Simulation summary

When an O atom (bonded to 1 In and 2 Ga; to 2 In and 2 Ga without the defect; 3.65 Å from the defect) at interstitial H (charge -1; as a hydroxyl; nearest metals Ga at 2.6 Å, Zn at 2.6 Å, Ga at 2.7 Å, Zn at 2.7 Å and In at 3.0 Å) in amorphous phase of InGaZnO4 (270 K/ps quench) is calculated with LAK on r2SCAN geometries (remark: such values missed their lab check; a learned potential made the glass; it may ionize in a larger cell; metals trap two of the electrons, and in HSE06 such forms are almost never as stable as charge +1; includes a lasting rearrangement of the glass), the C_Q(¹⁷O) is 5.44 MHz.